First-principles data

compound	space group	case	theory	lowest zone-center optical phonon frequency (negative if imaginary) [cm-1]
Ni$_{2}$B	I4/mcm	under an applied pressure of 1.5 GPa	r2SCAN	162.4
RuCr$_{4}$	I4/m	-2% equibiaxial strain in (001)	HSE06	178.5
M'-type TaGdO$_{4}$	-	(001) biaxial strain, ε$_{∥}$ = +2%, ε$_{⊥}$ = 0	HSE06	89.61
Rb3CuI2	Immm	+1.5% biaxial strain in the (001) plane	LDA+U	32.95
Sc$_{2}$Se$_{3}$	Pnma	+1.5% equibiaxial strain in (001)	SevenNet-0 (machine-learned potential)	37.01
AlCoGe	P4/nmm	+2% equibiaxial strain in (110)	HSE06	138.0
CaNi2LiZn2	P-3m1	-	HSE06	55.61
Au$_{3}$Co	R$\bar{3}$m	-	PBEsol	39.87
Sn3Ge2	Imm2	at 2 GPa	PBEsol	30.69
Cu7Si	Fm-3m	+1% uniaxial strain along [110]	PBEsol	82.95
Zr2TaSiC4	P3m1	+3% biaxial strain in the (11-20) plane, other dimensions held	MACE-MPA-0 (machine-learned potential)	65.13
AuNiTi$_{2}$	P4mm	-	SevenNet-0 (machine-learned potential)	88.91